Calculated properties

Q: What does r²SCAN give for Pb on the Nb site (PbNb) in B-Nb2O5 (substituted fraction x = 1/8)?
A: The length of lattice vector a is 12.95 Å, the lattice parameter b is 4.945 Å, the unit-cell edge length c is 5.610 Å, the avg. dopant–NN distance (6 neighbors) is 2.149 Å and the ΔV/V (per-atom volumes) is 3.066 %.

Task: estimate the r²SCAN result for Bi on the Zr site (Bi(Zr)) in V2ZrO7 (space group Pa-3) (substituted fraction x = 1/4).
Answer: length of lattice vector a 8.957 Å, avg. dopant–NN distance (6 neighbors) 2.191 Å and ΔV/V (per-atom volumes) 1.445 %

Task: estimate the r²SCAN result for Pb substituting for Al in PdAl2 (space group Fm-3m) (1 in 32).
Answer: length of lattice vector a 5.929 Å, avg. dopant–NN distance (4 neighbors) 2.704 Å and ΔV/V (per-atom volumes) 1.363 %

Q: What does r²SCAN give for Zn2CuY3 (space group P4/mmm) (remark: doubtful: the k-mesh, or the interpolation on it, may be too coarse)?
A: The length of lattice vector a is 3.526 Å and the unit-cell edge length c is 10.62 Å.

Task: estimate the r²SCAN result for Hf on the Ti site (HfTi) (site 1 of 5) in AlTi (space group P3m1) (substituted fraction x = 1/20).
Answer: length of lattice vector a 2.923 Å, unit-cell edge length c 22.63 Å, avg. dopant–NN distance (12 neighbors) 2.908 Å and ΔV/V (per-atom volumes) 0.829 %

Task: estimate the HSE06 result for Ge on the Sn site (GeSn) in SnAl2ZnO6 (space group R3) (substituted fraction x = 1/4).
Answer: length of lattice vector a 4.983 Å, unit-cell edge length c 13.35 Å, avg. dopant–NN distance (6 neighbors) 1.920 Å and ΔV/V (per-atom volumes) -1.508 %

Q: What does HSE06 give for Cd6S2SeTe3 (space group Cm)?
A: The length of lattice vector a is 14.70 Å, the lattice parameter b is 4.438 Å, the unit-cell edge length c is 12.47 Å, the calculated density is 5.406 g/cm³, the average nearest-neighbor distance is 2.657 Å and the β (conventional cell) is 115.0 °.

Task: estimate the r²SCAN result for Bi substituting for Te in MgCd3Se2Te2 (space group Cmm2) (1 in 8).
Answer: length of lattice vector a 8.790 Å, lattice parameter b 8.993 Å, unit-cell edge length c 6.382 Å, avg. dopant–NN distance (4 neighbors) 2.858 Å and ΔV/V (per-atom volumes) 0.436 %

Q: What does r2SCAN+D3(BJ) give for P on the Se site (PSe) (site 1 of 5) in ordered NbWS1.5Se2.5 (space group Pm) (substituted fraction x = 1/10)?
A: The length of lattice vector a is 5.784 Å, the lattice parameter b is 3.337 Å, the unit-cell edge length c is 12.59 Å, the avg. dopant–NN distance (3 neighbors) is 2.419 Å and the ΔV/V (per-atom volumes) is -0.684 %.

Q: What does r²SCAN give for Al on the B site (AlB) in NiRhLa2B2N2 (space group P-4m2) (Al doping level: 25%)?
A: The length of lattice vector a is 3.809 Å, the unit-cell edge length c is 7.887 Å, the average distance from the dopant site to its nearest neighbor is 1.846 Å and the ΔV/V (per-atom volumes) is 6.158 %.

Q: What does r²SCAN give for In3Mg2Ca3 (space group Immm)?
A: The length of lattice vector a is 4.730 Å, the lattice parameter b is 4.959 Å, the unit-cell edge length c is 18.02 Å, the calculated density is 4.034 g/cm³, the average nearest-neighbor distance is 3.155 Å and the min. internuclear distance is 3.004 Å.

Task: estimate the r²SCAN result for zinc incorporated on the boron sublattice (site 1 of 2) in beta-tin tetraborate (1 in every 16 substituted).
Answer: length of lattice vector a 11.00 Å, lattice parameter b 4.538 Å, unit-cell edge length c 4.255 Å, avg. dopant–NN distance (4 neighbors) 1.875 Å and ΔV/V (per-atom volumes) 3.282 %